Calculated properties

r²SCAN with HSE06 band edges run on BaSc2Si3O10 (P21/m), Ba vacancy finished: transition level above valence band (-1/-2) = 1.99 eV, transition level below conduction band (-1/-2) = 4.85 eV
r²SCAN with HSE06 band edges run on AgBiS2 (R-3m), S vacancy (remark: further charges may be stable) finished: transition level above valence band (+2/0) = 0.55 eV, transition level below conduction band (+2/0) = 0.56 eV
r²SCAN with HSE06 band edges run on CuAg2AsO4 (P1, #1), Mg at the Cu position finished: transition level above valence band (+1/0) = 0.99 eV, transition level below conduction band (+1/0) = 0.11 eV
r²SCAN+rVV10 with HSE06 band edges run on Cd2ZnTe3 (Cc), Zn vacancy finished: transition level above valence band (0/-2) = 0.35 eV, transition level below conduction band (0/-2) = 1.41 eV
DD-RSH-CAM run on MgSeO3 (Pnma), S on O's site, site 8d at 0.18 0.08 0.36 finished: transition level above valence band (+4/+2) = 1.28 eV, transition level below conduction band (+4/+2) = 5.82 eV, transition level above valence band (+2/0) = 1.90 eV, transition level below conduction band (+2/0) = 5.20 eV
r²SCAN+rVV10 with HSE06 band edges run on Sr2ZnP2 (Cmc21), Li on Zn's site finished: transition level above valence band (0/-1) = 0.02 eV, transition level below conduction band (0/-1) = 1.52 eV
r²SCAN with HSE06 band edges run on HgNa2O2 (I4/mmm, #139), vacancy on the Na sublattice (remark: further charges may be stable) finished: transition level above valence band (0/-1) = 0.88 eV, transition level below conduction band (0/-1) = 2.07 eV
HSE06 run on gallium(III) telluride (Cc, #9), vacancy on the Te sublattice, site 4a at 0.13 0.42 0.36 (remark: further charges may be stable) finished: transition level above valence band (0/-2) = 1.01 eV, transition level below conduction band (0/-2) = 0.34 eV
DD-RSH-CAM run on bixbyite indium oxide (Ia-3, #206), As interstitial defect finished: transition level above valence band (+5/+3) = 1.82 eV, transition level below conduction band (+5/+3) = 1.88 eV, transition level above valence band (+3/+2) = 3.47 eV, transition level below conduction band (+3/+2) = 0.23 eV, transition level above valence band (+2/+1) = 3.60 eV, transition level below conduction band (+2/+1) = 0.10 eV
HSE06 run on BeLiP (P4/nmm, #129), Li on the Be site finished: transition level above valence band (0/-1) = 0.03 eV, transition level below conduction band (0/-1) = 1.74 eV
r²SCAN with HSE06 band edges run on ordered Cd0.75Zn0.25O (Pmn21, #31), native Cd interstitial (remark: further charges may be stable) finished: transition level above valence band (+2/+1) = 1.26 eV, transition level below conduction band (+2/+1) = 0.05 eV, transition level above valence band (+1/0) = 1.29 eV, transition level below conduction band (+1/0) = 0.01 eV
PBE0 run on polar orthorhombic hafnium oxide (Pca21, #29), pair made of Mg at the Hf position and F at the O position (remark: the host may rearrange around F_O–Mg_Hf(+1)) finished: transition level above valence band (+1/-1) = 1.40 eV
HSE06 run on orpiment (arsenic trisulfide) (P21/c, #14), native As interstitial (remark: further charges may be stable; From another starting structure this defect rearranged the whole cell, so a lower form exists, its energies are upper limits, and its levels may be wrong) finished: transition level above valence band (+3/+2) = 0.57 eV, transition level below conduction band (+3/+2) = 2.15 eV, transition level above valence band (+2/+1) = 0.62 eV, transition level below conduction band (+2/+1) = 2.10 eV, transition level above valence band (+1/0) = 2.53 eV, transition level below conduction band (+1/0) = 0.19 eV
HSE06 run on Cd3(AsO4)2 (P21/c), O vacancy, site 4e at 0.12 0.56 0.11 (remark: further charges may be stable) finished: transition level above valence band (+2/0) = 2.13 eV, transition level below conduction band (+2/0) = 1.38 eV
r²SCAN with HSE06 band edges run on n = 2 Ruddlesden–Popper Ti2Sr3O7, vacancy on the O sublattice, site 2b at 0 0 0.5 (remark: further charges may be stable; Its formation energy is below zero at every Fermi level, so either the crystal takes up this defect in bulk, or a competing phase that would limit it isn't listed) finished: transition level above valence band (+2/+1) = 3.43 eV, transition level below conduction band (+2/+1) = 0.00 eV, transition level above valence band (+1/0) = 3.44 eV, transition level below conduction band (+1/0) = 0.00 eV
DD-RSH-CAM run on C4H2Cl2N4O2 (C2/c, #15), vacancy on the Cl sublattice, site 8f at 0.16 0.24 0.36 (remark: further charges may be stable) finished: transition level above valence band (+1/0) = 1.28 eV, transition level below conduction band (+1/0) = 3.96 eV, transition level above valence band (0/-1) = 5.08 eV, transition level below conduction band (0/-1) = 0.16 eV
r²SCAN with HSE06 band edges run on lithium tantalate (Pnma, #62), N at the O position, site 8d at 0.2 0.6 0.71 finished: transition level above valence band (+3/+2) = 1.60 eV, transition level below conduction band (+3/+2) = 2.64 eV, transition level above valence band (0/-1) = 1.81 eV, transition level below conduction band (0/-1) = 2.43 eV
HSE06 run on GaInCuAgTe4 (I-4, #82), vacancy on the Cu sublattice finished: transition level above valence band (0/-1) = 0.03 eV, transition level below conduction band (0/-1) = 1.08 eV
HSE06 run on ordered LiTa0.25Nb0.75O3 (R3, #146), Ti at the Nb position, site 3a at 0 0 0.86 (remark: further charges may be stable) finished: transition level above valence band (+3/+2) = 1.23 eV, transition level below conduction band (+3/+2) = 3.88 eV, transition level above valence band (+2/-1) = 1.33 eV, transition level below conduction band (+2/-1) = 3.78 eV
HSE06 run on strontium orthogermanate (Pna21, #33), As at the Ge position, site 4a at 0.02 0.27 0.65 finished: transition level above valence band (+1/-1) = 4.05 eV, transition level below conduction band (+1/-1) = 1.42 eV
r²SCAN+rVV10 with HSE06 band edges run on ordered Mg0.8Zn0.2Se (R3m, #160), vacancy on the Zn sublattice (remark: further charges may be stable) finished: transition level above valence band (-1/-2) = 1.84 eV, transition level below conduction band (-1/-2) = 1.21 eV
HSE06 run on LaBa2SbO6 (R-3, #148), Si at the Sb position finished: transition level above valence band (+2/+1) = 1.00 eV, transition level below conduction band (+2/+1) = 4.85 eV, transition level above valence band (+1/-1) = 1.54 eV, transition level below conduction band (+1/-1) = 4.31 eV
r²SCAN with HSE06 band edges run on RbZn2(BO3)Cl2 (R32), Be on B's site (remark: further charges may be stable) finished: transition level above valence band (0/-1) = 2.10 eV, transition level below conduction band (0/-1) = 3.50 eV
HSE06 run on alpha-tin monosulfide, N at the S position finished: transition level above valence band (0/-1) = 0.00 eV, transition level below conduction band (0/-1) = 1.18 eV